Calculated properties

organosilicate glass (SiCOH) with two methyl groups to three Si (modelled as Si27C18O45H54), one Kr atom / transition-state theory on r2SCAN on r2SCAN+rVV10 geometries (remark: not checked against measurements; the glass is a bond-switching model; uncertain by an order of magnitude or more; a real film may be far more permeable; in some cells one of the path's saddles is unconfirmed, so the barrier may be too low) / log10 of the permeability in mol/(m s Pa) (dilute gas, 25 °C, median over 5 cells) -22.2 / log10 of the permeability in mol/(m s Pa) (dilute gas, 200 °C, median over 5 cells) -19.1 / log10 of the permeability in mol/(m s Pa) (dilute gas, 400 °C, median over 5 cells) -17.6
amorphous phase of InGaZnO4 (270 K/ps quench), O atom (bonded to 1 In, 1 Ga and 2 Zn; 3.05 Å from the defect) at an O vacancy holding one H (charge +1; as H on metal; the missing O was bonded to 2 In and 2 Zn; nearest metals Zn at 2.0 Å, Zn at 2.0 Å, In at 2.1 Å, Zn at 3.2 Å and Ga at 3.3 Å) / LAK on r2SCAN geometries (remark: such values missed their lab check; a learned potential made the glass; includes a lasting rearrangement of the glass) / quadrupole coupling C_Q of ¹⁷O -1.69 MHz
clean Si(001)-(2×1) surface, band of the rock of CH3 bonded to Si (mixed with the twist of SiH2 bonded to C and Ge; the higher in wavenumber of 2 such; one mode per cell) at the reacting site after the step SiH3CH3(g) → SiH2CH3* + H* (at neighbouring atoms of two dimers in one row (bare Si and bare Ge)), 2.4 nm² supercell / PBEsol (remark: the product may have lower forms) / harmonic wavenumber 849 cm-1
dissociative attachment of a free electron to SnCl3I (gas phase, products SnCl2I⁻ and Cl) / r2SCAN-D4//ωB97X-D3(BJ) (remark: not checked against measurements) / thermochemical threshold energy at 0 K -0.50 eV
one Mo atom on free-standing graphene with a six-atom hole (one ring) whose 6 rim atoms each carry one H / r2SCAN+rVV10 (remark: this method missed its lab check) / energy relative to the free atom (at the transition state for passing through) 2.41 eV / energy relative to bulk Mo (at the transition state for passing through) 8.41 eV / energy relative to an adatom on the pristine sheet (at the transition state for passing through) 2.71 eV
TaN (P-6m2), WC-type structure, in tension along [2-1-10], other stresses relaxed / r²SCAN (remark: not checked against measurements) / engineering tensile strain at the peak stress 25 %
amorphous Si3N4 film surface with NH2 and NH site densities of 4.3 and 4.3 nm⁻², respectively, reaction N-H* + Mo(MeCp)(CO)2(NO) → N-Mo(CO)2(NO)* + MeCpH (Mo(MeCp)(CO)2(NO) = dicarbonyl(methylcyclopentadienyl)(nitrosyl)molybdenum) at a full inhibitor layer of acetic acid (bound by AcOH + NH2* → C2H3O2* + NH3; 4.3 per nm²), less one molecule per cell,, 1.16 nm² surface unit cell / HSE06-D3(BJ)//r2SCAN+rVV10 (remark: not checked against measurements; its edge-sharing tetrahedra may be unusually reactive; one patch of a glass that a learned potential made; the slab has a lower form) / transition-state energy (relative to the separated reactants) 1.66 eV / activation barrier (from the adsorbed state) 2.55 eV / shift of the transition-state energy by the inhibitor (inhibited less uninhibited surface, each at its best site) 1.18 eV / reaction energy (from the separated reactants to the adsorbed products) 1.13 eV / reaction energy (from the separated reactants to the separated products) 0.96 eV
(0001)-oriented wurtzite AlN between shorted (001)-oriented copper electrodes, tFE = 8 cation layers, Cu (FCC) strained to match the FE, single domain, abrupt metal/FE interfaces / r2SCAN+rVV10 (remark: not checked against measurements; the electrode is strained by up to 6.4%) / out-of-plane polarization in the film's middle as a share of the bulk's 98 %
RuAl (Pm-3m), Mg on Ru's site at the antiphase boundary on (110), with a shift of 1/2[1-11], after sliding sideways from the ideal structure / PBEsol on r2SCAN geometries (remark: not checked against measurements) / segregation energy (on the site nearest the fault plane, negative if bound) 0.176 eV / segregation energy (on the lowest site near the fault, negative if bound) -0.009 eV
InGaZnO4 (space group R3m) with 6.25% Sb substitution on the Ga sublattice (7.7×10²⁰ cm⁻³), Ga/Zn layer-ordered crystal, periodic neutral dopants, pristine r2SCAN cell, no SOC / LAK on r2SCAN geometries (remark: not checked against measurements; the conduction band edge is ill-defined) / shift on doping of the lowest level into which the conduction band edge splits -0.592 eV / spectral weight of the lowest level into which the conduction band edge splits 61 % / shift on doping of the second-lowest level into which the conduction band edge splits 0.657 eV / spectral weight of the second-lowest level into which the conduction band edge splits 38 %
gas-phase reaction CrCp2 + NH3 → CrCp(NH2) + CpH / PBE0-D3(BJ) (remark: not checked against measurements; a ground state's spin is unsure) / reaction enthalpy at 298 K 110.6 kJ/mol / reaction entropy at 298 K and 1 bar 43 J/(mol K)
gaseous Ga(NHMe), name: (methylamido)gallium / ωB97M-V without VV10//ωB97X-D3(BJ) / dipole moment 0.73 D